Calculated properties

AsPSr2Zn [Cmc21] was studied in r2SCAN+rVV10, where its formation energy per atom equals -1.14 eV atom⁻¹.
Within r2SCAN+rVV10, Cu4Te4Zr [I-42m] is found to have a formation energy per atom of -0.36 eV atom⁻¹.
Within DFT (r2SCAN), Ru3Sc2Si4 [C2/c] is found to have a formation energy per atom of -0.93 eV atom⁻¹.
Sc8MoSi7O28 [Cm] was studied in r2SCAN0, where its formation energy per atom equals -3.43 eV atom⁻¹.
Within DFT (r2SCAN), Gd3Hg5 [Cmcm] is found to have a formation energy per atom of -0.51 eV atom⁻¹.
Within DFT (r2SCAN), Sc5Te2 [C2/c] is found to have a formation energy per atom of -0.67 eV atom⁻¹.
Ge2TaTh [Pnma] was studied in r2SCAN+rVV10, where its formation energy per atom equals -0.53 eV atom⁻¹.
MoNi7O16 [P-1] was studied in r2SCAN+U+rVV10, where its formation energy per atom equals -0.80 eV atom⁻¹.
Within r2SCAN+rVV10, In3SbTe3 [Cm] is found to have a formation energy per atom of -0.35 eV atom⁻¹.
Within DFT (r2SCAN), V9Te8 [P1] is found to have a formation energy per atom of -0.53 eV atom⁻¹.
AlGa12Y4 [Im-3m] was studied in DFT (r2SCAN), where its formation energy per atom equals -0.52 eV atom⁻¹.
Ba2NiO3PSc [P4/nmm] (spin-unpolarized) was studied in DFT (r2SCAN), where its formation energy per atom equals -2.59 eV atom⁻¹.
Within DFT (PBEsol), BaCu10P4 [C2/m] is found to have a formation energy per atom of -0.28 eV atom⁻¹.
Within DFT (r2SCAN), CaGa2Ge2O8 [C2/c] is found to have a formation energy per atom of -2.16 eV atom⁻¹.
Within r2SCAN+D4, Nb2TaTe6 [C2/m] is found to have a formation energy per atom of -0.50 eV atom⁻¹.
AsSe2SiZr2 [P-4m2] was studied in DFT (r2SCAN), where its formation energy per atom equals -1.20 eV atom⁻¹.
Within r2SCANh, IrLaO4 [P21/c] is found to have a formation energy per atom of -2.04 eV atom⁻¹.
Ag8Bi7Cl40GaK8 [P-1] (spin-unpolarized) was studied in HSEsol, where its formation energy per atom equals -1.22 eV atom⁻¹.
Within DFT (r2SCAN), CaCd3 [Pnma] is found to have a formation energy per atom of -0.31 eV atom⁻¹. Experiment gives CaCd3 (phase not stated) a formation enthalpy of -126 kJ/mol.
tetragonal N3Nb4 was studied in DFT (r2SCAN), where its formation energy per atom equals -1.14 eV atom⁻¹.
Within DFT (r2SCAN), ReRu6Ga5 [Cmmm] is found to have a formation energy per atom of -0.28 eV atom⁻¹.
Al6Fe [Cmcm] was studied in revTPSS, where its formation energy per atom equals -0.18 eV atom⁻¹.
Within r2SCAN+rVV10, hexagonal BMg3N3 is found to have a formation energy per atom of -1.06 eV atom⁻¹.
Within HSEsol, NbO8Rb3 [I-42m] is found to have a formation energy per atom of -1.45 eV atom⁻¹.
Within DFT (r2SCAN), Ga2MgZr [P4/mmm] is found to have a formation energy per atom of -0.49 eV atom⁻¹.
Within DFT (r2SCAN), Fe13Zn3 [Amm2] is found to have a formation energy per atom of 0.02 eV atom⁻¹.
orthorhombic B4Fe was studied in DFT (r2SCAN), where its formation energy per atom equals -0.09 eV atom⁻¹.
Co3FeNi3 [R3] was studied in DFT (r2SCAN), where its formation energy per atom equals -0.03 eV atom⁻¹.
Ti4CuO2 [Cmcm] was studied in DFT (r2SCAN), where its formation energy per atom equals -1.66 eV atom⁻¹.
Within DFT (r2SCAN), FeGa4 [Im-3m] is found to have a formation energy per atom of -0.08 eV atom⁻¹.
Within r2SCAN+rVV10, tetragonal spinel LiNbO4Zn is found to have a formation energy per atom of -2.50 eV atom⁻¹.
InNi4Sb12 [Im-3] was studied in r2SCAN+rVV10, where its formation energy per atom equals -0.11 eV atom⁻¹.